crystal, case, method, remark, result
beta-trisilicon tetranitride, "N monovacancy paired with a substitutional B impurity at the Si site (V_N–B_Si), charge -1, spin 1/2, on the N site with 3 Si at a mean 1.73 Å, about Cs symmetry, nucleus: N with 3 Si at 1.73 to 1.74 Å, 4.3 Å from the atom with the most spin, mean of 2 alike", PBEsol on HSE06 geometries, this charge is never the stable one, isotropic ¹⁴N hyperfine coupling a 5.04 MHz; axial ¹⁴N hyperfine coupling b (A∥ = a + 2b) 0.18 MHz; quadrupole coupling eQVzz/h of ¹⁴N -2.18 MHz; net spin on the atom (in its Voronoi cell) 0.007 electrons
gallium mononitride (GaN), "substitutional Ti impurity at the Ga site (Ti_Ga), charge 0, spin 1/2, about Cs symmetry, nucleus: N with 3 Ga at 1.93 to 1.96 Å and 1 Ti at 1.99 Å, 1.99 Å from the atom with the most spin", HSE, -, isotropic ¹⁴N hyperfine coupling a -3.70 MHz; axial ¹⁴N hyperfine coupling b (A∥ = a + 2b) 0.32 MHz; quadrupole coupling eQVzz/h of ¹⁴N -1.77 MHz; field-gradient asymmetry η 0.14; net spin on the atom (in its Voronoi cell) 0.005 electrons; net s spin on the atom (in its PAW sphere) -0.001 electrons